First-principles data

At the PBE level, ZrWSi in P4/nmm shows an average volume per atom of 17 Å3/atom.
At the r2SCAN+rVV10 level, Rb4PbO3 in Pbca shows a bulk elastic modulus of 26 GPa.